ordered Fe3Sn0.5Ge0.5 [P4/mmm, No. 123] (at the lattice parameters of Fe6GaGe) was studied in HISS, where its calculated band gap equals 0.0 eV.
In2GaP3 [I-4m2, No. 119] was studied in PET-OMAD-S (machine-learned potential), where its mean lattice thermal conductivity at 300 K equals 35.81 W/(m K), its lattice thermal conductivity across the c axis at 300 K equals 39.64 W/(m K) and its mean lattice thermal conductivity at 300 K with a single isotope of each element equals 36.58 W/(m K).
ZrTiZn2Cu2In2 [P-4m2] was studied in AM05, where its energy of formation equals -0.1 eV/atom.
Within PET-OMat-S (machine-learned potential), Cu2Al3 [P-3m1] (+3.6% shear strain between [11-20] and [0001]) (remark: without LO-TO splitting) is found to have a top optical phonon of 347 cm-1.
Within DFT-LDA, Hf4ZnN2S [P-6m2, No. 187] is found to have a calculated band gap of 0.0 eV.
Ti3MoAl2 [P-3m1] was studied in GGA-PBEsol, where its volume equals 16 Å³/atom.
Within GGA-PBEsol, ordered Cs0.5K0.5HS [Pm, No. 6] is found to have a highest zone-centre vibration of the computed cell of 2564 cm⁻¹ and an energy of mixing from KHS and CsHS in the R3m structure of 22.12 meV/atom.
Within MACE-MPA-0 (machine-learned potential), SrMgO2 [P3121] is found to have a volume of 16 Å³/atom.
ordered In1.5Ga0.5SSe2 [P1, No. 1] was studied in SevenNet-0+D3(BJ) (machine-learned potential), where its volume equals 26 Å³/atom.
Within HSE12, Ta2Co3Cu [R-3m, No. 166] is found to have a volume of 13 Å³/atom.
CaZr2Ir2 [I4/mmm, No. 139] ((001) biaxial strain, ε_∥ = +3%, ε_⊥ = 0) was studied in GGA-PBEsol, where its density of states within about 0.2 eV of the Fermi level equals 0.774 states/eV per atom, its energy relative to the unstrained cell equals 31.16 meV/atom and its mean in-plane stress, positive in tension equals 7.116 GPa.
LaPtSbO6 [P312] was studied in G0W0+BSE (remark: doubtful), where its binding energy of the lowest direct exciton equals 1.791 eV and its refractive index at 589 nm with excitons equals 2.075.
Within rev-vdW-DF2, Ca3SeTe2 [Immm, No. 71] is found to have a bulk modulus of 44 GPa.
Ga2AlN3 [P3m1] (at 10 GPa) was studied in r²SCAN, where its volume equals 11 Å³/atom.
LaSeCl [Pnma, No. 62] (at the lattice parameters of LaTeCl) was studied in HSE, where its calculated smallest direct gap equals 2.527 eV.
ScAlO3 [R-3c] was studied in r²SCAN+D3(BJ)-ATM, where its energy of formation equals -3.5 eV/atom.
InGaS2 [Pmn21] was studied in HLE17, where its hole mass (harmonic mean over directions) equals 0.616 m_e.
BeHF [I212121] (-2% biaxial strain in the (100) plane) was studied in r²SCAN, where its volume equals 10 Å³/atom.
Hf2Al [P63/mmc, No. 194] was studied in HSE, where its volume equals 20 Å³/atom.
ordered Hg0.75Zn0.25S0.5Se0.5 [Cmm2, No. 35] was studied in r²SCAN (remark: without LO-TO splitting), where its top optical phonon equals 273 cm-1.
Within GGA-PBEsol, Pb3CdSTe3 [R3m, No. 160] is found to have an energy of formation of -0.4 eV/atom.
Within DFT-LDA, ScZn4Al [F-43m, No. 216] is found to have a density of states within about 0.2 eV of the Fermi level of 0.471 states/eV per atom.
Within HSE, 2H-SiC (under uniaxial strain of +1.6% in the [1-100] direction) is found to have a calculated band gap of 3.2 eV. Experiment gives unstrained SiC (2H, P63mc) a band gap of 3.2 eV.
Within HSE12+SOC, Hg2Zn3S2Te3 [Imm2] is found to have a volume of 27 Å³/atom.